Calculated properties

| crystal | space group | case | method | remark | result |
|---|---|---|---|---|---|
| BH3* → BH2* + H* step on an Ru(10-15) slab with 2.4 Me-amd per nm² already adsorbed | - | 1.69 nm² cell, Me-amd: N,N'-dimethylacetamidinate | rev-vdW-DF2 | - | breaking B-H bond distance at the TS 1.91 angstrom; absolute value of the transition-state imaginary frequency, frozen slab 347 cm⁻¹; Bader charge on the adsorbate in the transition state (net) -0.39 e; ΔE_ZPE‡ for the forward reaction -0.08 eV |
| initially bare Cu(111), then modified (added S: 6.1 per nm²) | - | recoil ejection of S from the surface, kick along the outward normal to the S atom, which has 3 S-Cu bonds to the surface and is outermost, 0.66 nm² cell at 0 K, one trajectory after a recoil of 4.769 eV | r²SCAN molecular dynamics | - | peak magnitude of the restoring force acting on the S recoil 3.61 eV/Å; outward z-displacement of S at max. force 0.69 angstrom; ejection angle from the surface normal as the S clears the surface 0 deg; lateral kinetic energy of the S atom as it clears the surface 0.00 eV; slab kinetic energy as the S atom clears the surface 0.18 eV; greatest atomic displacement in the substrate at the instant the recoiling S escapes 0.25 angstrom |
| SiO2 (amorphous, surface OH: 4.1 nm⁻²) | - | band of the antisymmetric C-H stretch of CH3 bonded to C (4 modes per cell) at the reacting site before the step O-H* + (O)2Hf(NEtMe)2* → (O)3Hf(NEtMe)* + HNEtMe (earlier: Hf(NEtMe)4 binds at O-H and loses NEtMe as HNEtMe, then the grafted group loses NEtMe as HNEtMe to another O-H), 1.5 nm² per periodic cell | r²SCAN+rVV10 | one small patch, and a learned potential made the glass | avg. bond length (stretching bonds) 1.093 angstrom; axial component of the bond's Cartesian interatomic force constant 30.0 eV/Å² |
| amorphous form of In2O3 | - | In atom (with a share of the trapped electrons; neighbours O at 2.08, 2.13, 2.17 and 2.59 Å; nearest metal In at 2.89 Å; 1.43 Å from the defect) at an O vacancy with one H 3.3 Å away (charge -1; as H on metal; the missing O was bonded to 3 In; the metals nearest to the vacant site are In at 1.4 Å, In at 1.9 Å, In at 2.3 Å, In at 3.1 Å and In at 3.8 Å) | r²SCAN | a learned potential made the glass; metals trap two of the electrons, and in HSE06 such forms are almost never as stable as charge +1 | Δn_s in the atomic sphere relative to the same atom without the defect 0.10 |
| amorphous Si2N2O with 1.7 NH2, 3.4 OH and 3.4 NH per nm² | - | recoil ejection of H from the surface, kick along the outward normal to the H atom, which has 1 H-N bond to the surface and is outermost, 1.18 nm² cell at 0 K, one trajectory after a recoil of 5.65 eV | r²SCAN molecular dynamics | a learned potential made the glass | magnetisation integrated within the H's atomic spheres at t = 1.74 fs 0.00 μ_B; magnetisation integrated within the H's atomic spheres at t = 4.13 fs 0.00 μ_B; magnetisation integrated within the H's atomic spheres at t = 8.95 fs 0.33 μ_B; magnetisation integrated within the H's atomic spheres at t = 16.71 fs 0.38 μ_B; magnetisation integrated within the H's atomic spheres at t = 24.72 fs 0.38 μ_B; magnetisation integrated within the H's atomic spheres at t = 31.74 fs 0.38 μ_B |
| the gas-phase oxidative addition Rh(C2H4)2(acac) + CH3OH → RhH(C2H4)2(CH3O)(acac) | - | acac: acetylacetonate | ωB97X-D3(BJ) | - | r(O···H) in the product (cleaved bond) 2.43 angstrom; residual O···H Mayer bond order in the product after cleavage of that bond 0.02; Rh-O distance in the product (new bond) 1.97 angstrom; Mayer bond index for the Rh-O bond formed in the product 0.72; Rh-H distance in the product (new bond) 1.52 angstrom; Mayer bond index for the Rh-H bond formed in the product 0.85 |
| (0001) surface of β-Si3N4 bearing 6.0 NH2 and 6.0 NH per square nanometer | - | band of the wag of NH2 bonded to Si (one mode per cell) at the reacting site before the step N-H* + N-Hf(NH2)3* → (N)2Hf(NH2)2* + NH3 (earlier: HfCl4 binds at N-H and loses Cl as HCl, then NH3 replaces the grafted group's Cl with NH2, releasing HCl (three times)), 1.5 nm² per periodic cell | rev-vdW-DF2 | such values missed their lab check in r2SCAN+rVV10; less sure, as it couples to atoms that were held | band position (harmonic approximation) 733 cm⁻¹ |
| polar orthorhombic HfO2 | Pca2_1 | La atom occupying a Hf lattice site complexed with a Si atom occupying a Hf lattice site (La_Hf–Si_Hf), charge 0, spin 1/2, about C1 symmetry, nucleus: O with 1 O at 2.09 Å and 3 Hf at 2.14 to 2.23 Å, with the most spin | DD-PBE0 on HSE06 geometries | a lower, rearranged state exists; the electron may be partly the host's own | ¹⁷O A_iso -68.9 MHz; A_dip(¹⁷O) (A∥ = A_iso + 2A_dip) -99.3 MHz; nuclear quadrupole coupling constant of ¹⁷O -10.1 MHz; Voronoi spin population of the atom 0.622 electrons |
| first intermediate of F⁻ attack on the Si-N bond of the silicon nitride cluster model Si(NH2)3-NH2 in aqueous solution | - | 6 further explicit waters, etchant at 1 mol/L, associative path; at this point: adduct | ωB97M-V/SMD//B3LYP-D4 | - | WBI(Si–N_leaving) 0.63; IAO partial charge of the central Si 1.72 e; net atomic charge of the leaving N from IAO population analysis -1.00 e; Si–F Wiberg index for the newly created bond 0.35 |
| clean monoclinic WO3(001) | - | ordered monolayer of the carboxylic acid C7H5F9O2 (R-COOH → RCOO* + H*, R = 1H,1H,2H,2H-perfluorohexyl, H* on a surface anion), 1.84 × 10¹⁴ molecules/cm², 1 per cell | BEEF-vdW on rev-vdW-DF2 geometries | this kind of calculation missed its lab check; such changes were mostly too negative; protons moved, so the layer isn't quite the equation's product | work function change upon coating (vacuum level shift, no band bending) -1.06 eV |
| orthorhombic (Pca2_1) Hf0.5Zr0.5O2(001) ferroelectric capacitor with W(110) electrodes at zero bias | - | 8 cation planes thick, ordered alloy, bcc W strained to fit the film, abrupt single-domain model, polarization counted from cubic fluorite, with Ta in place of the metal of the electrode's first plane at its top interface, polarized toward the top interface, planes counted from the interface that the polarization points away from | r²SCAN+rVV10 | not checked against measurements | cation–anion polar displacement along the film normal in cation plane 2 0.27 angstrom; cation–anion polar displacement along the film normal in cation plane 3 0.28 angstrom; cation–anion polar displacement along the film normal in cation plane 4 0.28 angstrom; cation–anion polar displacement along the film normal in cation plane 5 0.29 angstrom; cation–anion polar displacement along the film normal in cation plane 6 0.29 angstrom; cation–anion polar displacement along the film normal in cation plane 7 0.29 angstrom |
| Re | P63/mmc | O migration by the interstitial mechanism, at the highest saddle for diffusion along [001], O next to 3 Re | r²SCAN | - | lower local-mode energy ħω_⊥ of oxygen transverse to the path (frozen host) 92 meV; higher O vibrational frequency ħω normal to the jump path in a rigid host lattice 92 meV |